Calculated properties

bare molybdenum (110) substrate, band of the bend of CH bonded to two C and two Mo (mixed with the bend of CH bonded to two C and Mo; C-C stretch of CH bonded to two C and two Mo; the 6th highest in wavenumber of 7 such; 2 modes per cell) at the reacting site after the step RuCp2 → Ru(C5H5)* + C5H5*, supercell cross-section 1.1 nm² by rev-vdW-DF2 (remark: not checked against measurements; the product may have lower forms) → IR intensity per cell with the field normal to the surface 0.1 km/mol